DFT results

When the initial uptake of tetrakis(dimethylamido)titanium after the inhibitor acetic acid (100 Pa; a full layer wherever it stays) on clean Ru(0001) surface versus an a-SiO2 surface with 4.1 OH groups per nm² (precursor pressure at the surface 10 Pa) is calculated with transition-state theory on r²SCAN+rVV10 (no better than guessing on published processes) (remark: this method missed its lab check on sticking probabilities; first steps on ideal surfaces, not a film's selectivity; one patch of a glass that a learned potential made; the slab has a lower form; this approach missed its lab check on selectivity; uptake on Ru(0001) is rough; uptake on SiO2 is rough), the log10 of the uptake rate on Ru(0001) over that on SiO2 (150 °C) is -37.6 and the log10 of the uptake rate on Ru(0001) over that on SiO2 (250 °C) is -30.7.